| formula | system | theory | remark | result |
|---|---|---|---|---|
| pair of neutral Se and Rb atoms in vacuum | lowest electronic state found, head-on collision, vs. center-of-mass energy | scalar-relativistic PBE0 | not checked against measurements | r_min at 1 eV 2.090 angstrom; r_min at 3 eV 1.963 angstrom; r_min at 10 eV 1.719 angstrom; r_min at 30 eV 1.433 angstrom; r_min at 100 eV 1.127 angstrom; r_min at 300 eV 0.855 angstrom |
| neutral Li atom interacting with a second neutral Li atom in vacuum | lowest electronic state found, head-on collision, vs. center-of-mass energy | scalar-relativistic ωB97M-V | not checked against measurements | r_min at 1000 eV 0.0860 angstrom |
| pair of neutral Sr and Mo atoms in vacuum | lowest electronic state found, head-on collision, vs. center-of-mass energy | scalar-relativistic r2SCAN | not checked against measurements | r_min at 1 eV 2.267 angstrom; r_min at 3 eV 1.982 angstrom; r_min at 10 eV 1.678 angstrom; r_min at 30 eV 1.436 angstrom; r_min at 100 eV 1.155 angstrom; r_min at 300 eV 0.909 angstrom |
| pair of neutral P and Cd atoms in vacuum | lowest electronic state found, head-on collision, vs. center-of-mass energy | scalar-relativistic PBE0 | not checked against measurements | r_min at 1000 eV 0.551 angstrom; r_min at 3000 eV 0.3747 angstrom |